LaPt2ZnAg in F222; AM05 (remark: doubtful: it includes the strain energy of another functional's geometry); energy of mixing from LaPt2Zn2 and LaPt2Ag2 in the I4/mmm structure: 23.35 meV/atom